DFT results

zinc-blende indium phosphide (F-43m), (001) in-plane biaxial strain of +1.5%, no out-of-plane cell relaxation; RPBE (remark: doubtful: the gap is so narrow that the bands may be inverted); directionally averaged hole effective mass (harmonic mean) 0.054 m_0; vs lab value: unstrained InP (F-43m): hole mass 0.56 m_e (300 K)